Simulation summary

Q: What does r2SCAN+rVV10 give for a top Sc atom (originally bonded to 5 F) carrying 1 tfac (the surface has 1 F fewer; tfac = trifluoroacetylacetonate) on ScF3(100) at its fivefold site (1.62 nm² cell) (remark: includes a rearrangement of the surface)?
A: The Bader charge of the Sc atom is 2.27 e, the total Bader charge of the ligands is -0.65 e, the outward displacement of the Sc atom is 0.08 Å, the length of the Sc atom's shortest bond to the surface is 2.00 Å and the number of the Sc atom's remaining bonds to the surface is 5.